Simulation summary

A (100) film of AgAl3 (about 10 Å thick ({111} on the underlying cubic axes)) was studied in WC, where its near-Fermi-level density of states (DOS, window half-width ≈ 0.2 eV) equals 0.346 states/eV per atom. Within GGA-PBE, a two-dimensional (2D) nanosheet of vanadium manganese oxide VMn₃O₈ (No. 166) (1 layer) is found to have a near-Fermi-level density of states (DOS, window half-width ≈ 0.2 eV) of 0.282 states/eV per atom, a spin polarization P close to the Fermi level of 65.59 % and a largest single-site spin moment (m_max) of 2.841 Bohr magnetons. Within GGA-PBE, the (100) surface of CrPAs (C2/m) (14.6 Å film) (remark: doubtful) is found to have a near-Fermi-level density of states (DOS, window half-width ≈ 0.2 eV) of 0.475 states/eV per atom. The (100) surface of BaCuCoAs2 (I-4m2) (4.1 Å film) was studied in GGA-PBE, where its near-Fermi-level density of states (DOS, window half-width ≈ 0.2 eV) equals 0.673 states/eV per atom and its spin polarization P close to the Fermi level equals -16.87 %. Bi2Pd (I4/mmm) was studied in vdW-DF-cx, where its near-Fermi-level density of states (DOS, window half-width ≈ 0.2 eV) equals 0.388 states/eV per atom and its Fermi-surface average of vF equals 9.458 10⁵ m/s. The (10-10) surface of MoRuP (P-62m) (21.0 Å film) was studied in GGA-PBE, where its near-Fermi-level density of states (DOS, window half-width ≈ 0.2 eV) equals 0.933 states/eV per atom. A (11-20)-oriented slab of PdAu intermetallic (about 7 Å thick ({110} on the underlying cubic axes)) was studied in r²SCAN (remark: doubtful), where its near-Fermi-level density of states (DOS, window half-width ≈ 0.2 eV) equals 0.638 states/eV per atom. Within GGA-PBE, a (111) film of Ag (about 7 Å thick, with Pt for the outermost Ag) is found to have a near-Fermi-level density of states (DOS, window half-width ≈ 0.2 eV) of 1.225 states/eV per atom.